MgTl₂SiTe₄ (I4̄2m), (100)-oriented surface, 12.5 Å film by TM → ionization potential (IP) 5.49 eV
SrSiAs₂ (I4̄2d), (110)-oriented surface, 10.1 Å film by GGA-PBEsol → ionization potential (IP) 4.29 eV
Sn₃GeO₈ (Immm), (001)-oriented surface, 10.0 Å film by r²SCAN → ionization potential (IP) 7.48 eV
ScOBr (Pmmn), sheet, 2 layers by SCAN+rVV10 → ionization potential (IP) 7.62 eV